Compound; Space group; Case; Theory; Remark; Result
trigonal GeSi₅C₆; P31m, #157; -; PBE; -; CBM effective mass 0.37 m_0
NiAl7; C2/m; -; PBEsol; doubtful: the k-mesh, or the interpolation on it, may be too coarse; density of states within about 0.2 eV of the Fermi energy 0.408 states/eV per atom
rhombohedral GeSb₂S₂Te₂; R3m, #160; -; rVV10; doubtful; CBM effective mass 0.19 m_0
SnGe2O6; C2; P1 order with 33% unlike pairs; r2SCAN; -; computed electronic band gap 3.14 eV